DFT results

- Mg3B4O (space group P-3m1), spin-orbit: if heavy: linear response in r2SCAN λe-ph 0.64
- ScTc2 (space group Fd-3m): linear response in r2SCAN λe-ph 1.19